Task: estimate the r²SCAN+U result for Rb2LiPuI5 [Cmc2_1].
Answer: site moments (Pu) 5.67 μB

Q: What does r²SCAN give for Cu2Cr3HfSe8 [R-3m]?
A: The site moments (Cu) is -0.10 μB and the site moments (Cr) is 2.91 μB.